Simulation summary

Task: estimate the HSE06 result for Ga on Zr's site next to Nb on Zr's site in monoclinic ZrO2 (P21/c) (charge +1, spin 1/2, about C1 symmetry, nucleus: O with 1 Ga at 2.15 Å and 2 Zr at 2.27 to 2.31 Å, with the most spin) (remark: a lower, rearranged state exists).
Answer: p-projected spin magnetization within the atom's PAW sphere 0.704 electrons

Q: What does HSE06 give for the Hf_Si-O_i complex in alpha-quartz silica (No. 154) (charge +2, spin 1, about C1 symmetry, nucleus: O with 1 O at 1.22 Å, part of the defect and with the most spin)?
A: The p-projected spin magnetization within the atom's PAW sphere is 1.002 electrons.

Task: estimate the HSE06 result for Ti on In's site next to Zn on In's site in bixbyite In2O3 (Ia-3) (charge +1, spin 1/2, on the In site with 6 O at a mean 2.19 Å and the In site with 6 O at a mean 2.19 Å, about C1 symmetry, nucleus: O with 3 In at 2.16 to 2.26 Å, with the most spin) (remark: a lower, rearranged state exists).
Answer: p-projected spin magnetization within the atom's PAW sphere 0.669 electrons

Q: What does HSE06 give for the Si_B-H_i complex in h-boron nitride (No. 194) (at the measured lattice, charge +1, spin 1/2, about Cs symmetry, nucleus: N with 1 H at 1.03 Å, 2 B at 1.52 Å and 1 Si at 1.80 Å, 1.8 Å from the atom with the most spin) (remark: this charge is never the stable one)?
A: The p-projected spin magnetization within the atom's PAW sphere is 0.034 electrons.

Q: What does HSE06 give for the W_Ga defect in wurtzite gallium nitride (charge +2, spin 1/2, about Cs symmetry, nucleus: N with 1 W at 1.94 Å and 3 Ga at 2.03 Å, 1.94 Å from the atom with the most spin)?
A: The p-projected spin magnetization within the atom's PAW sphere is 0.012 electrons.

Q: What does HSE06 give for the N_O-V_Al complex in theta-alumina (charge +3, spin 1/2, on the Al site with 4 O at a mean 1.77 Å and the O site with 3 Al at a mean 1.83 Å, about Cs symmetry, nucleus: N with 3 O at 1.32 to 1.34 Å, part of the defect and with the most spin)?
A: The p-projected spin magnetization within the atom's PAW sphere is 0.355 electrons.

Task: estimate the HSE06 result for the Cu_La defect in hexagonal lanthanum oxide (charge +1, spin 1/2, about C1 symmetry, nucleus: O with 5 La at 2.68 to 2.81 Å and 2 O at 2.92 to 2.98 Å, with the most spin) (remark: a lower, rearranged state exists).
Answer: p-projected spin magnetization within the atom's PAW sphere 0.694 electrons

Q: What does HSE06 give for Al on Ge's site next to Si on Ge's site in alpha-quartz GeO2 (P3121) (charge +1, spin 1, about C1 symmetry, nucleus: O with 1 Si at 1.70 Å and 1 Al at 1.82 Å, 2.87 Å from the atom with the most spin)?
A: The p-projected spin magnetization within the atom's PAW sphere is 0.619 electrons.